AgAlSiTe3Se [P1] by PBEsol -> polycrystalline transverse sound velocity 1.903 km/s, ΘD (elastic) 207.1 K
TiGe3N4O2 [P1, #1] by r²SCAN+D3(BJ) (remark: doubtful) -> directional harmonic mean hole mass ⟨1/mh*⟩⁻¹ 4.582 m0
RhVO4 [I41md, #109], keeping the RhTaO4 lattice by r2SCAN -> nearest-neighbor distance averaged over all atoms 1.891 Å, mean distance d_avg of the 6 nearest atoms from the V site 1.954 Å
CaPdP2O6 [R3, #146] by WC (remark: doubtful) -> directional harmonic mean hole mass ⟨1/mh*⟩⁻¹ 2.700 m0
Mg2NiAg [Fm-3m, #225] by PET-OMAD-S (machine-learned potential) -> polycrystalline longitudinal sound velocity 4.549 km/s, polycrystalline transverse sound velocity 2.247 km/s, ΘD (elastic) 300.2 K
Hg2GeSiAs4 [I-4, #82], +2% [001] uniaxial strain by SOGGA -> strain energy 1.461 meV per atom, uniaxial stress σ (positive in tension) 1.008 GPa
Li3AgBr3I [Cm, #8] by PBEsol -> bulk modulus B0 22 GPa
RuPtP [F-43m, #216] by r2SCAN -> atomic volume 14 Å3/atom
CsLi2As [R-3m, #166] by PET-MAD-S 1.6 (machine-learned potential) -> atomic volume 27 Å3/atom
CdMgZnSSe2 [Cc], +1.5% uniaxial strain along [010] by r2SCAN -> a 7.091 Å, unit cell dimension b 12.51 Å, cell parameter along the c axis 7.079 Å, density 4.378 g/cm3, nearest-neighbor distance averaged over all atoms 2.437 Å, shortest bond length from Zn to its first coordination sphere 2.344 Å
TbFCl2 [C2/c] by SevenNet-0 (machine-learned potential) (remark: without LO-TO splitting) -> maximum zone-center phonon frequency (no LO-TO splitting) 454 cm-1
Ti3Ga2 [R-3m, #166] by PBEsol (remark: without LO-TO splitting) -> maximum zone-center phonon frequency (no LO-TO splitting) 269 cm-1
Ta10CoIr [C2/m, #12] by rev-vdW-DF2 -> density of states within about 0.4 eV of the Fermi energy 0.770 states/eV per atom, spin polarisation near the Fermi level 2.42 %, max. atomic spin moment ms 0.683 Bohr magnetons
Ti4ZrC4 [I4/m] by HSE06 -> min. optical phonon freq. at Γ (imag. as negative) 191.3 cm-1
YAgSe2 [P-421m, #113] by r2SCAN -> a 6.780 Å, cell parameter along the c axis 4.282 Å, density 5.984 g/cm3, nearest-neighbor distance averaged over all atoms 2.749 Å, mean bond length at the Se site for 5-fold coordination 2.813 Å [observed: YAgSe2 (orthorhombic, AgErSe2 type, P212121): density = 5.79 g/cm³ (X-ray density)]
MoRu2Co [P4/mmm, #123] by HSE06 (remark: doubtful: it includes the strain energy of another functional's geometry) -> ΔHf 0.2 eV per atom
Sc3AlN4 [Cmmm], -1.5% biaxial strain in the (001) plane, other dimensions held by M05-2X -> calculated band gap 4.1 eV
As3P [P-3m1, #164] by RPA@r²SCAN -> ΔE_mix vs. P-3m1 P and P-3m1 As 18.34 meV per atom
ZrSSe [P21/m] by r²SCAN+rVV10 -> atomic volume 24 Å3/atom
Y2RhNi [P4/mmm, #123] by PET-OMat-S (machine-learned potential) -> Hill-averaged shear modulus GH 35.92 GPa, polycrystalline Young's modulus (Hill) 95.31 GPa, C11 152.4 GPa, C12 58.27 GPa, C13 64.79 GPa, C33 144.8 GPa
LaPdGa5 [P4/mmm, #123] by r2SCAN (remark: doubtful) -> density of states within about 0.2 eV of the Fermi energy 0.421 states/eV per atom
Cs3Ag3As2 [R-3m, #166] by PBEsol -> bulk modulus B0 22 GPa
TaNbMo2P4 [Amm2, #38] by BEEF-vdW -> atomic volume 15 Å3/atom
KTlAu2Te2 [C2/m] by TM -> density of states within about 0.4 eV of the Fermi energy 0.060 states/eV per atom